Simulation summary

Q: What does PBEsol on rescaled r²SCAN geometries give for a free-standing [010] nanowire (d = 0.79 nm) of Ru2Si [Pnma] (15 atoms/cell, cell formula Ru10Si5, 300 K, I ∥ wire axis) (remark: not checked against measurements; functionals differ widely on its moments)?
A: The ballistic Landauer conductance is 3.70 G₀, the conductance per unit cross-section in the ballistic limit is 0.593 ×10¹⁵ S/m², the per-area ballistic conductance ratio (G/A)/(G/A)_bulk is 0.790, the ratio of electrical conductivity to that of the bulk for a common constant relaxation time is 0.499 and the ratio of majority-spin to total ballistic conductance is 51 %.

Task: estimate the PBEsol ΔSCF on HSE06 geometries result for a C atom (bonded to 1 H at 1.11 Å and 3 Si at 1.84 to 1.88 Å; bonded to the added H; 1.1 Å into the 4H-SiC from the interface at the C face (000-1) of 4H-SiC) at interstitial H (charge -1; 2.1 Å into the 4H-SiC from the interface at the C face (000-1) of 4H-SiC) in a stack of nitrided SiO2 film on the polar 4H-SiC surfaces (remark: atoms' shifts narrowly missed their lab check; one small model of the interface).
Answer: C 1s chemical shift relative to the same atom in the absence of the defect -2.70 eV, initial-state contribution to the C 1s core-level shift relative to the same atom without the defect -2.80 eV and core-hole screening contribution to the C 1s shift with respect to the same atom in the absence of the defect 0.10 eV

Task: estimate the transition-state theory on r²SCAN+rVV10 result for the reaction CCTBA → CO* + C11H10Co2O5* (dissociative adsorption) on Co(0001) surface, no adsorbates or surface termination groups (surface supercell of 0.84 nm²) (remark: this method missed its lab check on barriers; crowded by its periodic images).
Answer: log10(k/s⁻¹) from the adsorbed state at 100 °C 7.0, log10(k/s⁻¹) from the adsorbed state at 200 °C 8.3, log10(k/s⁻¹) from the adsorbed state at 300 °C 9.1 and log10(k/s⁻¹) from the adsorbed state at 400 °C 9.7

Task: estimate the r²SCAN result for a Ga atom (bonded to 5 O; to 4 O without the defect; 3.76 Å from the defect) at an O vacancy (charge 0; the missing O was bonded to 3 Ga; nearest metals Ga at 1.4 Å, Ga at 1.7 Å, Ga at 2.3 Å, Ga at 3.0 Å and Ga at 3.6 Å) in glassy Ga2O3 (remark: not checked against measurements; a learned potential made the glass; with the core hole its sign may differ).
Answer: initial-state contribution to the Ga 1s binding energy shift from the average over Ga atoms in the defect-free film 0.08 eV and Ga 1s BE shift (initial state only, same atom, defective minus pristine) 0.17 eV

Q: What does RPBE//rev-vdW-DF2 give for CF4* → CF3* + F* on Ir(100) (remark: not checked against measurements)?
A: The ΔrE for separately adsorbed species is 0.09 eV.

Q: What does optB88-vdW//rev-vdW-DF2 give for the reaction Al(CH3CH(CH2)CH3)3* + Ni(tmeda)Cl2* → Al(CH3CH(CH2)CH3)3Cl* + Ni(tmeda)Cl* on Al-terminated Ni2Al3(10-11) (tmeda: tetramethylethylenediamine) (remark: this method puts whole depositions too far uphill)?
A: The ΔrE for separately adsorbed species is -0.50 eV.

Q: What does r²SCAN molecular dynamics give for the recoil ejection of Mo from the surface of H-modified Mo(110) (21.5 H nm⁻² added to the bare surface) (single MD trajectory, 10.13 eV outward normal recoil of Mo (10 Mo-Mo, 4 Mo-H surface bonds, depth 1.17 Å below the top atom), cell area 0.84 nm², 0 K)?
A: The attractive force drawing Mo back to the surface after 13.22 fs is 2.88 eV/Å, the attractive force drawing Mo back to the surface after 23.97 fs is 1.86 eV/Å, the attractive force drawing Mo back to the surface after 37.17 fs is 2.05 eV/Å, the attractive force drawing Mo back to the surface after 52.57 fs is 2.76 eV/Å, the attractive force drawing Mo back to the surface after 67.97 fs is 3.03 eV/Å and the attractive force drawing Mo back to the surface after 85.57 fs is 3.69 eV/Å.

Q: What does r²SCAN+rVV10//rev-vdW-DF2 give for NH2 adsorbed on Al/Co-terminated CoAl(110) precovered with 6.6 Al(CH3) per nm² (0.91 nm² cell) (remark: the same calculation in rev-vdW-DF2 missed its lab check on clean surfaces; the layer rearranges into a higher form than its reference, and a lower one may exist; the slab's lower magnetic state isn't used)?
A: The E_f (vs. NH3(g), H2(g)) is -0.15 eV and the ΔE_ads relative to the clean surface (positive = weaker adsorption) is 0.58 eV.

Q: What does r²SCAN+rVV10 give for one HF molecule on a free-standing h-BN sheet one atomic layer thick with a hole made by removing 16 atoms in four pyrene-fused rings, its 10 edge atoms each bearing a single H (the relaxed defect's two sides differ, and one is called the upper, in its physisorption well on the upper side on the way in)?
A: The intramolecular F–H distance is 0.936 Å, the largest sheet-atom displacement is 0.28 Å and the net magnetic moment is 0.00 μ_B.

Q: What does HSE06 give for interstitial Cl near the a-SiO2/a-InGaZnO4 interface (within amorphous InGaZnO4, 0.1 Å off interface 2, attached to 1 O in charge state q = +1, to 1 In and 1 Si in charge state q = -1) (remark: one site in one model)?
A: The net spin moment, q = +1 is 0.00 μ_B, the shortest bond distance from the Cl atom, to a neighbouring O, charge state +1 is 1.748 Å and the q_IAO(Cl), charge state +1 is 0.33 e.

Task: estimate the r²SCAN with half a core hole result for an O atom (of a hydroxyl; neighbours Ga at 1.89 Å (which has 4 O), Zn at 2.03 Å (4 O), Zn at 2.13 Å (5 O); H at 1.018 Å; 1.02 Å from the defect) at interstitial H (charge +1; as a hydroxyl; nearest metals Ga at 2.2 Å, Zn at 2.4 Å, Zn at 2.4 Å, Zn at 2.5 Å and In at 2.7 Å) in amorphous InGaZnO4 (cooled at 3 K/ps) (remark: such values missed their lab check; a learned potential made the glass).
Answer: O K-edge XANES onset shift (same atom, with defect minus without) 1.90 eV and O K-edge NEXAFS centroid shift referenced to the same atom without the defect 1.32 eV

Task: estimate the r²SCAN-D4//ωB97X-D3(BJ) result for the post-reaction complex for the gas-phase ligand metathesis RuOF4 + Al(C2H5)3 → RuO(C2H5)F3 + Al(C2H5)2F (multiplicity = 1) (remark: not checked against measurements).
Answer: enthalpy relative to the separated reactants at 298 K -347.6 kJ/mol

Q: What does ωB97M-V//ωB97X-D3(BJ) give for the gas-phase dissociation Ti(GeH3)(NMe2)3 → Ti(GeH3)(NMe2)2 + NMe2 (remark: not checked against measurements)?
A: The BDE at 0 K is 3.45 eV.

Task: estimate the GGA-PBEsol result for orthorhombic antipolar ZrO2 (space group No. 61, Pbca) containing barium on 6.25% and tungsten on 6.25% of its cation sites (fully relaxed, single Zr28Ba2W2O64 SQS) (remark: not checked against measurements).
Answer: shortest edge length of the pseudo-cubic unit cell 5.076 Å, bpc (apc ≤ bpc ≤ cpc) 5.120 Å and longest pseudocubic lattice parameter 5.267 Å

Q: What does harmonic transition-state theory on RPBE//rev-vdW-DF2 give for the elementary step cyclo[C(CO)CHCHCHCH]* → cyclo[CCHCHCHCH]* + CO* over Rh(100)?
A: The decadic logarithm of the forward rate coefficient in s⁻¹ at 200 °C is 5.5, the decadic logarithm of the forward rate coefficient in s⁻¹ at 300 °C is 7.0, the decadic logarithm of the forward rate coefficient in s⁻¹ at 400 °C is 8.0, the log10(k_rev/s⁻¹) at 300 °C, per site at unit coverages is 4.6 and the log10 of the reactive sticking probability at 300 °C is 0.0.

Q: What does r²SCAN on HSE06 geometries give for the Mg–Si complex (Mg_Al–Si_Al) in α-aluminum oxide (charge -1, spin 1/2, about C1 symmetry, nucleus: O with 3 Al at 1.80 to 1.92 Å, 2.34 Å from the atom with the most spin) (remark: this charge is never the stable one; in a test radical the isotropic part was over 25% off the all-electron value)?
A: The isotropic ¹⁷O hyperfine constant A_iso is -108 MHz and the axial component of the ¹⁷O hyperfine tensor, (A∥ − A_iso)/2 is -12.0 MHz.

Task: estimate the r²SCAN molecular dynamics result for one impact of a neutral 50 eV Ar atom on a-SiO2 surface with 4.1 Si-CH3 moieties per nm² (incident along the normal, on a line that passes 0.98 Å from H 1.2 Å above the top and 1.54 Å from H 1.4 Å above the top, slab at 0 K, at the moment of the greatest force on the projectile) (remark: the slab is thin for this impact; one trajectory, not a mean; a learned potential made the glass).
Answer: vertical distance of the projectile below the host's top atom (negative above it) 0.39 Å

Task: estimate the B3LYP-D4/C-PCM result for the second saddle point for aqueous scission of the Ga-O bond in Ga(OH)2(H2O)-OSi(OH)3 by HF (Ga silicate cluster model) (3 further explicit waters, etchant at 1 mol/L, a path on which the metal first binds the new group; at this point: H transfer).
Answer: Ga-O bond distance (bond to the leaving group) 1.942 Å and imaginary-mode frequency νi (magnitude) 529 cm⁻¹

Task: estimate the ωB97X-D3(BJ) result for gaseous W(CH3O)2Cl3.
Answer: μ_tot 3.95 D

Task: estimate the HISS result for O vacancy with added Cl near the amorphous HfO2/amorphous InGaZnO4 interface (distance from interface 1 into the amorphous HfO2: 5.7 Å) (remark: one site in one model; a lower structure may be missing; the defect moves or rebonds away from this site; includes a wider rearrangement of the stack; not checked against measurements).
Answer: dissociation energy for release of a free Cl atom, defect charge q = +2 in both initial and final states 0.76 eV

Task: estimate the r²SCAN+rVV10 result for H-saturated Ge(111) (one H bonded to each top Ge atom) after 9.6 H per nm² has been adsorbed (cell area 1.25 nm²) (remark: a rebuilt layer, which a real surface needn't reach).
Answer: mean net atomic charge (Bader) of added H with 1 Ge neighbours -0.31 e and mean H-Ge bond length for added hydrogen bonded to 1 Ge 1.530 Å

Task: estimate the r²SCAN result for an O atom (bonded to 2 Ga and 1 Zn; 2.79 Å from the defect) at an O vacancy (charge 0; the missing O was bonded to 3 Ga and 1 Zn; nearest metals Ga at 1.4 Å, Ga at 1.8 Å, Zn at 2.6 Å, Ga at 2.8 Å and Ga at 3.5 Å) in amorphous Ga-Zn oxide (Ga:Zn = 5:1) (remark: not checked against measurements; a learned potential made the glass; includes a lasting rearrangement of the glass; with the core hole its sign may differ).
Answer: initial-state contribution to the O 1s binding energy shift from the average over O atoms in the defect-free film -0.28 eV and O 1s BE shift (initial state only, same atom, defective minus pristine) -0.14 eV

Q: What does B3LYP-D4/C-PCM give for F⁻-mediated splitting of Ti(OH)F2-OTi(OH)3 (TiO2 model cluster) at its Ti–O bond under aqueous conditions (3 additional explicit waters, etchant concentration 1 mol/L, via initial coordination of the entering group to the metal) (remark: this method missed its lab check; the metal has fewer neighbors than in many solids, so may react far more easily than its film; the metal may hold too few waters; ωB97M-V's barriers on metals are below measured ones; forms with a further bridge, which can be much lower, were left out)?
A: The free energy rise between the two structures that determine the ωB97M-V barrier (25 °C) is 32.4 kJ/mol.

Task: estimate the DD-r²SCAN result for a vacancy of Hf next to a vacancy of O in monoclinic HfO2 [P21/c] (on the O site with 3 Hf neighbours at a mean 2.08 Å, net spin 1 μB at charge -1 and 0 μB at charge -2) (remark: one charge is never the lowest (negative U); the carrier changes its orbital on the way; the host also self-traps holes; such barriers missed their lab check, and real ones can be far lower).
Answer: activation barrier for capture of a hole at charge -2, Marcus model 0.03 eV